Computed values

1. CuI(110), top Cu atom (originally bonded to 3 I) carrying 1 NMe2 (the surface has 1 I fewer), 1.52 nm² cell: r²SCAN+rVV10 (remark: includes a rearrangement of the surface) Bader partial charge on the copper atom 0.44 e, total ligand charge from Bader analysis -0.41 e, Cu atom outward displacement 0.19 Å, smallest bond length linking the copper atom to the surface 2.48 Å, number of bonds still linking the Cu atom to the surface 1
2. Cu(111) with a single adatom, added Cu atom (originally bonded to 3 Cu) carrying 1 Cl and 1 py (py = pyridine), surface area of 1.37 nm² per cell: r²SCAN+rVV10 Bader partial charge on the copper atom 0.47 e, total ligand charge from Bader analysis -0.52 e, Cu atom outward displacement 0.13 Å, smallest bond length linking the copper atom to the surface 2.46 Å, number of bonds still linking the Cu atom to the surface 3
3. CuCl2(001) slab, top Cu atom (originally bonded to 4 Cl) carrying 1 PMe3, surface area of 1.67 nm² per cell: r²SCAN+rVV10 (remark: a lower magnetic state may exist; a state may be metastable) Bader partial charge on the copper atom 0.84 e, total ligand charge from Bader analysis 0.47 e, Cu atom outward displacement 1.46 Å, smallest bond length linking the copper atom to the surface 2.30 Å, number of bonds still linking the Cu atom to the surface 4
4. monoclinic ZrO2 in P21/c, Cu on Zr's site: r²SCAN copper Bader net charge at a total defect charge of +3 1.33 e, copper Bader net charge at a total defect charge of +2 1.37 e, copper Bader net charge at a total defect charge of +1 1.33 e, copper Bader net charge at a total defect charge of -2 1.21 e, copper Bader net charge at a total defect charge of -3 0.79 e